Sr2KF6 (space group Immm) by DFT-r2SCAN → nearest neighbours (F–F) 1.96 Å, nearest neighbours (Sr–F) 2.45 Å, nearest neighbours (K–F) 2.70 Å
ScFeCo2C (space group P4/mmm) by DFT-r2SCAN → nearest neighbours (Co–C) 1.92 Å, nearest neighbours (Fe–C) 1.92 Å, nearest neighbours (Sc–Co) 2.71 Å
In5Ag5Ba2 (space group Pmmm) by DFT-r2SCAN → nearest neighbours (Ag–In) 2.88 Å, nearest neighbours (In–In) 3.06 Å, nearest neighbours (Ba–In) 3.45 Å
PuAgNaCl5 (space group C2/c) by r2SCAN+U → nearest neighbours (Ag–Cl) 2.57 Å, nearest neighbours (Na–Cl) 2.69 Å, nearest neighbours (Pu–Cl) 2.71 Å
FePrSi2 (space group Cmcm) by DFT-r2SCAN → nearest neighbours (Fe–Si) 2.33 Å, nearest neighbours (Si–Si) 2.39 Å, nearest neighbours (Pr–Si) 3.12 Å
EuMnTeO6 (space group P312) by r2SCAN+U → nearest neighbours (Te–O) 1.93 Å, nearest neighbours (Mn–O) 1.98 Å, nearest neighbours (Eu–O) 2.41 Å
zinc thioindate (ZnIn2S4) (space group P2/m) by r2SCAN+rVV10 → nearest neighbours (Zn–S) 2.32 Å, nearest neighbours (In–S) 2.42 Å
RaLa3Ni2O8 (space group Amm2) by r2SCAN+U → nearest neighbours (Ni–O) 1.90 Å, nearest neighbours (La–O) 2.33 Å, nearest neighbours (Ra–O) 2.59 Å
RbNaMg2As2 (space group P4mm) by r2SCAN+rVV10 → nearest neighbours (Mg–As) 2.67 Å, nearest neighbours (Na–As) 3.30 Å, nearest neighbours (Rb–As) 3.42 Å
Al2AuNi3Zr2 (space group P3m1) by DFT-r2SCAN → nearest neighbours (Ni–Al) 2.45 Å, nearest neighbours (Zr–Ni) 2.59 Å, nearest neighbours (Au–Al) 2.60 Å
Ni6Y3Si2 (space group Im-3m) by DFT-r2SCAN → nearest neighbours (Ni–Si) 2.39 Å, nearest neighbours (Y–Ni) 2.81 Å
Gd2RhGa4Ge2 (space group I4/mmm) by DFT-r2SCAN → nearest neighbours (Rh–Ga) 2.51 Å, nearest neighbours (Ga–Ge) 2.86 Å, nearest neighbours (Gd–Ge) 2.98 Å
Ga2PdZr (space group P4/mmm) by DFT-r2SCAN → nearest neighbours (Pd–Ga) 2.87 Å, nearest neighbours (Zr–Ga) 2.87 Å
CuPt2Hf (space group I4/mmm) by DFT-r2SCAN → nearest neighbours (Hf–Pt) 2.78 Å, nearest neighbours (Pt–Cu) 2.78 Å
PbAgI3 (space group Cmc21) by r2SCAN+rVV10 → nearest neighbours (Ag–I) 2.83 Å, nearest neighbours (Pb–I) 3.11 Å
Hg2CeCs2S5 (space group P2/c) by r2SCAN+rVV10 → nearest neighbours (Hg–S) 2.39 Å, nearest neighbours (Ce–S) 2.75 Å, nearest neighbours (Cs–S) 3.43 Å
Ti4Ta2C3Sb3 (space group C2/c) by DFT-r2SCAN → nearest neighbours (Ta–C) 2.16 Å, nearest neighbours (Ti–C) 2.16 Å, nearest neighbours (Ti–Sb) 2.85 Å
In4Pd5Mg (space group P4/mmm) by DFT-r2SCAN → nearest neighbours (Mg–Pd) 2.78 Å, nearest neighbours (Pd–In) 2.80 Å
SrCo2P2O8 (space group P-1) by r2SCAN+U → nearest neighbours (P–O) 1.51 Å, nearest neighbours (Co–O) 2.00 Å, nearest neighbours (Sr–O) 2.53 Å
ZnAu4Cu2 (space group I4/mmm) by DFT-r2SCAN → nearest neighbours (Au–Zn) 2.66 Å, nearest neighbours (Cu–Au) 2.66 Å
GaNiTa4 (space group I422) by DFT-r2SCAN → nearest neighbours (Ni–Ga) 2.49 Å, nearest neighbours (Ta–Ni) 2.66 Å
NpY3K3Se8 (space group R-3m) by r2SCAN+rVV10 → nearest neighbours (Np–Se) 2.84 Å, nearest neighbours (Y–Se) 2.87 Å, nearest neighbours (K–Se) 3.28 Å
ZnRh9Nb2 (space group P4/mmm) by DFT-r2SCAN → nearest neighbours (Nb–Rh) 2.68 Å, nearest neighbours (Rh–Rh) 2.71 Å, nearest neighbours (Rh–Zn) 2.71 Å
Mn2Cu5O10 (space group P-1) by r2SCAN+U → nearest neighbours (Mn–O) 1.64 Å, nearest neighbours (Cu–O) 1.87 Å